We ran MACE-MPA-0 (machine-learned potential) on Fe₃Ni in Pm3̄m (using the Fe₃Pt cell parameters) and found that its bulk modulus is 105 GPa. We ran MACE-MPA-0 (machine-learned potential) on MgCdCuO₃ in P3m1 and found that its bulk modulus is 100 GPa. We ran SevenNet-0 (machine-learned potential) on SrNiMnAs₂ in I4̄m2 and found that its bulk modulus is 53 GPa. We ran MACE-MPA-0 (machine-learned potential) on CaTi2SnO6 in Fm-3m and found that its bulk modulus is 188 GPa. We ran PET-OMat-S (machine-learned potential) on ordered PdNiGe₀.₅Si₁.₅ in Pm and found that its bulk modulus is 142 GPa. When TiSn₃S₃Se₅ in Pm is calculated with PET-OMat-S+D3(BJ) (machine-learned potential), the bulk modulus is 35 GPa. When Li3Hg in Fm-3m is calculated with PBEsol, the bulk modulus is 28 GPa. When CsCl-type AlRh is calculated with PET-OMat-S (machine-learned potential), the bulk modulus is 190 GPa. When MgBeSe2 in P63mc is calculated with PBEsol+D3(BJ) (remark: doubtful), the bulk modulus is 68 GPa. We ran PBE on Sr₂CP₂Cl₂ in C2/m and found that its bulk modulus is 31 GPa. When TaWCrP₃ in P3m1 is calculated with MACE-MPA-0 (machine-learned potential), the bulk modulus is 203 GPa. We ran Stillinger-Weber (force field) on ordered Hg₀.₅Zn₀.₅S in P6₃mc and found that its bulk modulus is 87 GPa. When Nb7V in P2/m is calculated with PET-OMAD-S (machine-learned potential), the bulk modulus is 149 GPa. When Ta₃W₅ in Pmmm is calculated with LDA, the bulk modulus is 297 GPa. When ordered Ge₀.₈₇₅Sn₀.₁₂₅ in Cm is calculated with PBEsol, the bulk modulus is 62 GPa. We ran PET-MAD-S 1.6 (machine-learned potential) on ZnGePSb in Pmm2 and found that its bulk modulus is 61 GPa.